compound, symmetry, case, functional, remark, result
Cu5Zn2(001), No. 12, thickness t = 5.8 Å, LDA, -, density of states within about 0.2 eV of the Fermi level 0.279 states/eV per atom
W4Re(0001), No. 166, thickness t = 4.5 Å, GGA-PBE, -, density of states within about 0.2 eV of the Fermi level 1.103 states/eV per atom
BaAl4(100), No. 139, thickness t = 13.6 Å, WC, -, density of states within about 0.2 eV of the Fermi level 0.358 states/eV per atom
TiCd(100), No. 129, thickness t = 5.7 Å, GGA-PBEsol, -, density of states within about 0.2 eV of the Fermi level 1.222 states/eV per atom
TaInS2(11-20), No. 187, thickness t = 10.0 Å, GGA-PBEsol, doubtful, density of states within about 0.2 eV of the Fermi level 0.420 states/eV per atom
tungsten digermanide(110), No. 139, thickness t = 9.4 Å, RPBE, -, density of states within about 0.2 eV of the Fermi level 0.618 states/eV per atom
iron mononitride, -, "slab cut parallel to the (110) plane, about 9 Å thick, with aluminum in place of the outermost iron", revPBE, -, density of states within about 0.2 eV of the Fermi level 0.398 states/eV per atom
Zr2CN(11-20), No. 166, thickness t = 6.5 Å, GGA-PBEsol, -, density of states within about 0.2 eV of the Fermi level 0.503 states/eV per atom
CoFe, No. 187, -, LDA, doubtful, density of states within about 0.2 eV of the Fermi level 1.860 states/eV per atom; mean Fermi velocity 2.438 10⁵ m/s
fcc rhodium(110), -, thickness t = 8.0 Å, GGA-PBEsol, -, density of states within about 0.2 eV of the Fermi level 1.604 states/eV per atom
AuCuSn2(010), No. 58, thickness t = 14.4 Å, LDA, -, density of states within about 0.2 eV of the Fermi level 0.432 states/eV per atom
alpha-Ti, P63/mmc, "(0001) surface, 11.3 Å film", LDA, -, density of states within about 0.2 eV of the Fermi level 1.360 states/eV per atom
indium(10-10), No. 194, thickness t = 11.4 Å, r²SCAN, -, density of states within about 0.2 eV of the Fermi level 0.462 states/eV per atom
L10 iron palladium(110), -, thickness t = 9.6 Å, AM05, -, density of states within about 0.2 eV of the Fermi level 0.901 states/eV per atom; spin polarisation near the Fermi level -68.51 %; largest spin moment on one atom 3.195 μB
HfTaC2(10-10), No. 166, thickness t = 5.5 Å, GGA-PBE, -, density of states within about 0.2 eV of the Fermi level 0.554 states/eV per atom
RuCo2, C2/m, -, GGA-PBEsol, -, density of states within about 0.2 eV of the Fermi level 1.212 states/eV per atom; spin polarisation near the Fermi level -2.98 %; largest spin moment on one atom 1.381 μB
W4Mo, Fmmm, "(010) surface, 8.9 Å film", r²SCAN, doubtful, density of states within about 0.2 eV of the Fermi level 0.734 states/eV per atom
WMoSi4(110), No. 67, thickness t = 5.9 Å, GGA-PBEsol, -, density of states within about 0.2 eV of the Fermi level 0.547 states/eV per atom
C54 titanium disilicide, No. 70, -, RPBE, -, density of states within about 0.2 eV of the Fermi level 0.371 states/eV per atom
MoSi2-type Au2Al(001), No. 139, thickness t = 8.7 Å, GGA-PBE, -, density of states within about 0.2 eV of the Fermi level 0.331 states/eV per atom
Ta2SSe3, Pm, "sheet, 2 layers", PBE+D3(BJ), -, density of states within about 0.2 eV of the Fermi level 0.713 states/eV per atom
NiAsP, Pca21, "(010) surface, 11.1 Å film", r²SCAN, doubtful, density of states within about 0.2 eV of the Fermi level 0.102 states/eV per atom
Fe3CoNi2, Pmmm, "(110) surface, 4.1 Å film", GGA-PBE, -, density of states within about 0.2 eV of the Fermi level 0.948 states/eV per atom; spin polarisation near the Fermi level -67.33 %; largest spin moment on one atom 2.879 μB
FeCoNi(010), No. 44, thickness t = 7.0 Å, LDA, -, density of states within about 0.2 eV of the Fermi level 1.403 states/eV per atom; spin polarisation near the Fermi level -43.06 %; largest spin moment on one atom 2.587 μB
TaW(010), No. 65, thickness t = 9.2 Å, RPBE, -, density of states within about 0.2 eV of the Fermi level 0.822 states/eV per atom
strontium subnitride(11-20), No. 166, thickness t = 3.8 Å, r²SCAN+D3(BJ), doubtful, density of states within about 0.2 eV of the Fermi level 0.338 states/eV per atom
CoNiAl5, Cm, "(010) surface, 4.2 Å film", GGA-PBE, -, density of states within about 0.2 eV of the Fermi level 0.735 states/eV per atom
palladium monosilicide, No. 198, -, GGA-PBE, -, density of states within about 0.2 eV of the Fermi level 0.321 states/eV per atom
RuPdZnPb, P4mm, "(110) surface, 6.8 Å film", GGA-PBEsol, -, density of states within about 0.2 eV of the Fermi level 0.748 states/eV per atom
B2 MnRh(110), -, thickness t = 4.2 Å, GGA-PBEsol, -, density of states within about 0.2 eV of the Fermi level 1.292 states/eV per atom; spin polarisation near the Fermi level 53.09 %; largest spin moment on one atom 3.619 μB
SnCu, -, "slab cut parallel to the (10-10) plane, about 11 Å thick, with bismuth in place of the outermost tin", GGA-PBEsol, doubtful, density of states within about 0.2 eV of the Fermi level 0.403 states/eV per atom
CoNiAsI, No. 156, "ultrathin sheet, 4-layer", rev-vdW-DF2, -, density of states within about 0.2 eV of the Fermi level 0.883 states/eV per atom